Calculated properties

With DFT-r2SCAN, we obtain for the (2 1 0) face of Zr6Rh7Ga16 (Fm-3m, #225) a surface energy of 1.62 J/m2. With r²SCAN+rVV10, we obtain for MgAs2 (I4122, #98) a volume of 23.9 Å³/atom. Calculations on Ca2Sb2O5 (P21/m) with DFT-HSE06 yield a calculated least direct gap of 3.08 eV, a calculated band gap with spin-orbit coupling of 2.85 eV, a density of 4.33 g/cm³ and an energy above competing phases of -29 meV/atom. With DFT-r2SCAN, we obtain for TiZn3Ga3 (R-3m, #166) a net magnetic moment of 0.00 μB/atom. With DFT-r2SCAN, we obtain for the N_i defect in HfTaC2 (R-3m, #166) a change of the cell's net moment with one N atom added of 0.00 μB. With DFT-HSE06, we obtain for NaNb3O6 (Immm, #71) a volume of 11.8 Å³/atom. Calculations on the (1 0 0) face of BaSrTi2O6 (I4mm, #107) with the study of adsorption in HSE06 (starting from r²SCAN's structures) yield an adsorption energy of F by HSE06 of 0.53 eV. With DFT-r2SCAN, we obtain for the (0001) face of CaHf3N4 (P63/mmc, #194) (remark: on (0001), with the saddle 0.30 eV below the gas) a barrier to splitting gaseous H2O in r2SCAN of 0.00 eV. Calculations on VFe2B4 (Immm, #71) with DFT-PBEsol yield a shear modulus of 206 GPa and a Young's modulus of 507 GPa. Calculations on the (10-10) face of CaNd5In3 (P-62m, #189) with DFT-r2SCAN (remark: on the CaNdIn side of (10−10), O next to Ca, H to Ca and In) yield a barrier to splitting adsorbed H2O in r2SCAN of 0.21 eV and a transition-state energy for splitting H2O in r2SCAN of -0.758 eV. With r²SCAN+D4, we obtain for Bi2GeS4 (R3m, #160) a volume of 24.9 Å³/atom. Calculations on Zn4SeS3 (R3m) with r²SCAN+rVV10 yield a volume of 20.1 Å³/atom.